formula & space group & case & functional & remark & result \\
\hline
gas-phase reaction of CrO$_{2}$Cl$_{2}$ with HN(CH$_{3}$)$_{2}$ giving CrO$_{2}$(N(CH$_{3}$)$_{2}$)Cl and HCl & - & - & ωB97X-D3(BJ) & - & new Cr–N bond length in the first product 1.75 Å; Mayer bond order (MBO) of the newly formed Cr–N bond in the first product 1.11; Hirshfeld charge of Cr in the first product 0.68 e; newly formed H–Cl bond distance in product 2 1.28 Å; Mayer bond index for the H-Cl bond formed in the second product 0.99 \\
an extra Ir atom in amorphous CaMgSi2O6 & - & Fermi level at mid-gap & DD-PBE0 on r2SCAN geometries & not checked against measurements; a learned potential made the glass & thermodynamically stable charge state 2 e \\
(101) surface of α-cristobalite SiO$_{2}$ with OCH$_{3}$ at a coverage of 4.9 nm⁻² & - & surface C atom (bonded to 3 H, and to N of the adsorbate; 0.5 Å above the adsorbate-free surface's top heavy atom) beside reacted aniline (split into C7H9N (with CH3 from the slab, with no bond to the surface) and H (on O)), coverage 0.61 per nm² & r2SCAN on r2SCAN+rVV10 geometries & other products may be lower & ground-state q$_{Bader}$(C) 0.37 e; Q$_{Bader}$ of C (final state, incl. core-hole charge) -0.75 e \\
cubic ZrN & Fm-3m & dissolved Cd, rich limits set by the pure elements or spontaneous vacancies, ignoring other compounds & r2SCAN & not checked against measurements & equilibrium interstitial diffusion activation energy Q in the Zr-rich limit, measured from its lowest-energy site 9.55 eV; equilibrium interstitial diffusion activation energy Q in the N-rich limit, measured from its lowest-energy site 11.77 eV \\